With r2SCAN ΔSCF, we obtain for the metal atom (of those within 4 Å) whose 1s level changes most at interstitial H (charge +1) in InGaZnO4 (amorphous, low density, 4.75 g/cm³) (remark: not checked against measurements; a learned potential made the glass; some sites aren't minima in HSE06; some sites include a lasting rearrangement of the glass) a scatter (1σ) of the core-level Zn 2p binding-energy shift (over 12 sites where that is Zn) of 0.31 eV.